DFT results

Y2Sc4AlN7 (space group R-3m, no. 166), neutral Li interstitial defect (Li_{i}), 42-atom simulation cell, with respect to the elemental phases
functional: HSE
remark: doubtful: it includes the strain energy of another functional's geometry
defect formation energy: 2.32 eV

Ti3Pd5 (space group P4/mmm, no. 123), Ti-site Cd (CdTi) (next to 10 Pd and 4 Ti), site fraction 1/12
functional: HSE
density of states N(E) averaged over approximately E_F ± 0.4 eV: 0.524 states/eV per atom

Sc4GaN3 (space group P63/mmc), W substituting for Sc (3-fold site), 3.12% W
functional: GGA-PBEsol
density of states N(E) averaged over approximately E_F ± 0.4 eV: 0.234 states/eV per atom

ScPtIn2 (space group Cmcm), (001) surface, 15.1 Å film
functional: HSEsol
WF: 4.07 eV

CoNi (space group R-3m)
functional: GGA-PBEsol
V/N: 10.4 Å³/atom

LiTl2TiCl6 (space group P-3m1, no. 164), (10-10) slab, slab thickness = 5.9 Å
functional: MS-PBEl
remark: doubtful: it includes the strain energy of another functional's geometry
surface energy γ: 0.03 J/m2

ordered In0.2Ga0.8As0.4Sb0.6 (space group R3m, no. 160), (11-20) slab, slab thickness = 8.5 Å
functional: HSE
valence band maximum below the vacuum level: 5.08 eV

Sc4RhNi2Zn (space group R-3m, no. 166), Zn-site In (InZn), site fraction 1/4
functional: BEEF-vdW
density of states N(E) averaged over approximately E_F ± 0.4 eV: 0.731 states/eV per atom

CsBi2F7, (100) film, about 7 Å thick (on the ordered crystal's own axes), with Cl for the outermost F
functional: HSE
calculated energy band gap: 4.69 eV

Ti2FeCoSb2 (space group I-42d), (110) surface, 4.1 Å film
functional: GGA-PBEsol
WF: 4.12 eV

Sc3VRu4 (space group P4/mmm), Mg substituting for Sc (14-fold site), 1 in 12
functional: r²SCAN
unit-cell edge length a: 3.111 angstrom
unit-cell edge length c: 12.73 angstrom
average distance from the impurity site to the 14 nearest atoms: 2.915 angstrom
ΔV/V (per-atom volumes): -0.619 %

BaTiS4 (space group C2/c, no. 15), (110) slab, slab thickness = 12.7 Å
functional: HSE
remark: doubtful: it includes the strain energy of another functional's geometry
surface energy γ: 0.25 J/m2